DFT results

* aluminum arsenide AlAs (F-43m), struck Al lattice atom, one simulation of a primary knock-on atom with 4 bonds to arsenic, 0 K cell of 144 atoms, launched with 9.09 eV roughly 3° off [-1-1-1] and 68° from head-on toward a bonded neighbor, launch line passing 2.1 Å from the arsenic atom 4.2 Å ahead: DFT-r2SCAN (remark: not checked against measurements) total formation energy of the relaxed residual defects 5.43 eV
* cleavage of SiH3N(CH3)2* into SiH2N(CH3)2* + H* on a NiSi2(111) slab terminated by Si and pre-covered by 1.7 PF3 per nm², periodic surface cell of 1.15 square nanometres: rev-vdW-DF2 (remark: the barrier may be too high, as the path starts above the reactants' lowest state; the saddle has no imaginary mode on a rigid slab) breaking Si-H bond distance at the TS 1.60 Å, Bader charge on the adsorbate in the transition state (net) -0.34 e, ZPE(TS) − ZPE(reactant state) -0.06 eV
* bixbyite In2O3, complex formed by a F interstitial and a substitutional Mo impurity at the In site, charge 0, spin 1, on the In site with 6 O at a mean 2.19 Å, about C1 symmetry, nucleus: In with 6 O at 2.13 to 2.22 Å, 3.35 Å from the atom with the most spin: DFT-HSE06 (remark: rough, as it's sensitive to the k-mesh; the isotropic part lacks core polarization) smallest-magnitude principal value of the ¹¹⁵In hyperfine tensor 79.9 MHz, intermediate-magnitude principal value of the ¹¹⁵In hyperfine tensor 80.0 MHz, ¹¹⁵In HFC tensor principal value of greatest magnitude 83.5 MHz
* pristine Mo(110) slab, band of the torsion of CH3 bonded to three Mo (mixed with the rock of CH3 bonded to three Mo; one mode per cell) at the reacting site after the step AlMe2(OiPr) → AlMe(OiPr)* + Me*, slab model with a cell area of 1.1 nm²: rev-vdW-DF2 (remark: not checked against measurements; the product may have lower forms) infrared intensity I_⊥ (per cell, field perpendicular to the surface plane) 0.0 km/mol
* reaction intermediate along the gas-phase insertion pathway from RuCl2(CO)3 and SiF2 to Ru(SiClF2)Cl(CO)3, singlet state, old and new bonds both present: PW6B95-D3(BJ)//ωB97X-D3(BJ) (remark: not checked against measurements) enthalpy at 298 K with respect to the infinitely separated reactants -222.4 kJ mol⁻¹
* rhombohedral BaTiO3, substitutional K impurity at the Ti site: r2SCAN with HSE06 band edges (remark: the host's gap is unsure; the carriers probably lie mostly on the host's atoms) ε(3−/−) − E_v 1.24 eV, E_c − ε(3−/−) 2.72 eV
* hydroxylated monoclinic ZrO2(001), with 7.5 bridging OH per nm², C atom (in C5H7O2; bonded to 3 H and C; one of 2 alike) of reacted acetylacetone (enol) (split into C5H7O2 (on Zr) and H (on O)), coverage 0.93 per nm²: r2SCAN ΔSCF on r2SCAN+rVV10 geometries (remark: its lab check passed, but had no case like this; other products may be lower) E_B(C 1s) (adsorbate-free surface E_vac = 0, calibrated to one experimental line) 289.80 eV
* (Gd + F)-doped rutile TiO2 (16-f.u. cell, 1 Ti replaced with Gd, 1 O replaced with F), stress-free monoclinic cell (Cm), most stable ordering examined, axes of the rutile prototype with a ≤ b, constant-strain values for one domain at 0 K: r2SCAN+rVV10 with PBEsol's Born charges and ε∞ (remark: this method missed its lab check; the rutile cell can't hold a distortion that may lower it; the cell is polar, so this may be a frozen ferroelectric's response; undoped rutile TiO2 comes out much too soft) c-axis large-signal dielectric constant κ for a ±1 MV/cm field swing 205, induced polarization along c at 1 MV/cm 18.05 μC cm⁻², stored energy density U under an electric field of 1 MV/cm along c 8.88 J/cm³
* alpha-GaN, Ta interstitial, BTE-RTA, T = 300 K, q = +3, n_def = 1e20 cm⁻³, carrier-phonon scattering not included: r2SCAN + T-matrix and Boltzmann transport (remark: this method missed its lab check on dopants that give free carriers; the defect's scattering is probably a little low) frequency at which the cumulative κ_L reaches 50% of its total 2.3 THz, phonon mean free path ℓ at which the normalised accumulated κ is 50% 130 nm
* C (Fd-3m), substitutional Rh dopant, total spin moment of 1 μB in the 0 charge state and 0 μB in the -1 charge state: DFT-HSE06 (remark: the spin is unsure; other motions may carry the capture; the carrier changes its orbital on the way; such barriers missed their lab check, and real ones can be far lower) Marcus electron-capture barrier, q = 0 0.53 eV
* short-circuited W(110)/ZrO2(001)/W(110) capacitor with a polar Pca2_1 film, 8 cation planes thick, bcc W strained to fit the film, abrupt single-domain model, polarization counted from cubic fluorite, with 1/2 N added for each outermost cation at its top interface, polarized away from the top interface: LDA on r2SCAN+rVV10 geometries (remark: not checked against measurements; includes any change in the interface's reconstruction) ΔE(stoichiometric → N-rich interface), with N taken from N2 at 0 K, uncorrected -2.54 eV per N added
* the aqueous cleavage of the Si-Si bond of SiH(OSiH3)(SiH3)-SiH3 (a cluster model of silicon's native oxide) by HF2⁻, 3 further explicit waters, etchant at 1 mol/L, associative path: B3LYP-D4/C-PCM (remark: this method missed its lab check) rise in G at 25 °C evaluated between the same two points as the ωB97M-V barrier 90.1 kJ mol⁻¹
* ZrSiO4 (I41/amd), complex formed by an O vacancy and a substitutional F impurity at the O site, charge 0, spin 1/2, about Cs symmetry, nucleus: Zr with 7 O at 2.08 to 2.29 Å and 1 F at 2.09 Å, 4.37 Å from the atom with the most spin: DFT-HSE06 (remark: hardly checked against measurements for such a metal; this charge is never the stable one; much of the isotropic part may be the PAW potential's error; the isotropic part is numerically unsure by about 3 MHz; the orbital term is left out, and may be large; the isotropic part lacks core polarization) smallest-magnitude principal value of the ⁹¹Zr hyperfine tensor -9.53 MHz, ⁹¹Zr hyperfine interaction tensor eigenvalue of second-largest magnitude -9.87 MHz, ⁹¹Zr principal hyperfine coupling constant of largest magnitude -13.2 MHz
* elementary step Ir(CH2CH)(acac)* → Ir(CH2CH)* + acac* over the Ir(100) slab, acac: acetylacetonate: r2SCAN+rVV10//rev-vdW-DF2 (remark: the same calculation in rev-vdW-DF2 missed its lab check) activation energy from the adsorbed reactant 0.94 eV
* V_Al near the SiO2/Al0.25Ga0.75N interface on the polar faces of Al0.25Ga0.75N, 1.4 Å into the Al0.25Ga0.75N from interface 2 (N-face (000-1) Al0.25Ga0.75N against SiO2), site bonded to 4 N: DFT-HSE06 (remark: one site in one model; this method missed its lab check) thermodynamic charge-state transition energy (-1/-2) from the valence band top of Al0.25Ga0.75N 2.11 eV, E_C − E_t (-1/-2, Al0.25Ga0.75N) 1.61 eV, -1/-2 trap level above the valence band edge of amorphous SiO2 3.00 eV, trap level (-1/-2) below E_C of a-SiO2 4.47 eV, thermodynamic charge-state transition energy (-2/-3) from the valence band top of Al0.25Ga0.75N 2.99 eV, E_C − E_t (-2/-3, Al0.25Ga0.75N) 0.73 eV
* bare (110) facet of InP, gain peak (mostly the antisymmetric C-H stretch of CH3 bonded to N; the lower in wavenumber of 2 such) in the infrared difference spectrum (after less before, reacting groups only, field normal to the surface, 20 cm-1 line width) of the step SiMe3(NMe2) → SiMe3* + NMe2*, slab model with a cell area of 1.5 nm²: r2SCAN+rVV10 (remark: not checked against measurements; the product may have lower forms) IR band strength gained per cell, quoted for a single line with the same peak height 63 km/mol
* rhombohedral LaAlO3 (R-3c), Ca on Al's site: r2SCAN with HSE06 band edges + a polaron self-interaction correction (remark: this method missed its lab check on levels) ZPL of the conduction-band-to-defect transition (initial charge state 0) 4.40 eV, Franck–Condon shift for electron capture at charge 0 1.32 eV, avg. phonon energy (e⁻ capture at q = 0) 61 meV, lower limit of the Huang-Rhys parameter for electron capture at q = 0 21.7, classical barrier for nonradiative electron capture in the 0 charge state 1.80 eV, spectral width of the emission at T = 300 K (e⁻ capture, initial q = 0) 0.73 eV
* Al2SbAs (P-4m2), Co interstitial, ordered alloy, elemental reference states for all atomic chemical potentials: rev-vdW-DF2 with HSE06 band edges (remark: a lower state may be missing; not checked against measurements) defect formation energy at mid-gap 1.59 eV, defect charge state q (E_F at midgap) 1 e
* interstitial H2 in a-InGaZnO with In:Ga:Zn = 2:2:1: DFT-HSE06 (remark: a learned potential made the glass; not checked against measurements) H2 migration barrier standard deviation (lowest single hop per site, over sites next to voids, defect charge 0) 0.12 eV
* dangling bond of O3≡Si• type near the SiO2/Si0.75Ge0.25(110) interface (Si0.75Ge0.25 strained to Si), 4.3 Å into the amorphous SiO2 from interface 2, total charge 0, reaction: Si-H + HCl → Si-Cl + H2: RPBE (remark: one path at one site in one model; the reactants have a lower arrangement; not checked against measurements) forward energy barrier 0.88 eV, E_FS − E_IS -1.61 eV
* wurtzite AlN with Li on 8.33% of the cation sites and Si on 16.7% of the cation sites, stress-free, one quasi-random Al36Si8Li4N48 cell, uniform polarization reversal through the layered hexagonal structure: DFT-r2SCAN (remark: the same calculation in r2SCAN+rVV10 missed its lab check; real films switch at far lower fields) intrinsic switching field from the maximum slope of the energy path, forward 36.3 MV/cm, backward intrinsic coercive field (maximum-slope estimate from the switching path) 35.5 MV/cm
* a free-standing (001) film of 6 cation layers cut from polar orthorhombic (Pca21) HfO2, polar axis c, 1×2 cell, with 2 × (OH⁻ added on the positive face and H⁺ added on the negative face), doped with 2 Dy for Hf and 1 O vacancy per 52 Å² cell, dopants in the outermost cation layer at the polarization's positive face: r2SCAN+rVV10 (remark: not checked against measurements; includes a lasting rearrangement of the host) mean bond-vector displacement upon doping in cation plane 1, counted from the positive polarization face 0.71 Å, mean bond-vector displacement upon doping in cation plane 2, counted from the positive polarization face 0.26 Å, mean bond-vector displacement upon doping in cation plane 3, counted from the positive polarization face 0.08 Å, mean bond-vector displacement upon doping in cation plane 4, counted from the positive polarization face 0.03 Å, mean bond-vector displacement upon doping in cation plane 5, counted from the positive polarization face 0.01 Å, mean bond-vector displacement upon doping in cation plane 6, counted from the positive polarization face 0.01 Å
* α-cristobalite SiO2(101) with 4.9 single silanols per nm², reaction Y-O-H* + ZnEt2 → Y-O-ZnEt* + C2H6 (next cycle's ligand exchange; following O-H* + YCp3 → O-Y(C5H5)2* + CpH and then O-Y(C5H5)2* + H2O → O-Y(C5H5)(OH)* + CpH and then O-Y(C5H5)(OH)* + H2O → O-Y(OH)2* + CpH; the grafted Y is bonded to three O and one OH of the surface), 1.63 nm² cell: r2SCAN+rVV10 (remark: a surface group had already gained or lost an atom, unlike in the equation; the reference surface relaxed to a lower form; the starting fragment isn't quite the equation's) ΔE_ZPE for the forward barrier from the adsorbed state -0.12 eV, ZPE(TS) − ZPE(separated reactants) -0.07 eV, ZPE contribution to the adsorption energy of the intact reactant 0.05 eV, zero-point energy correction to the reaction energy (separated reactants to separated products) 0.07 eV
* a single Cl adatom on Zr(0001): DFT-PBEsol (remark: the same calculation in r2SCAN+rVV10 missed its lab check on barriers) lowest hopping diffusion barrier 0.137 eV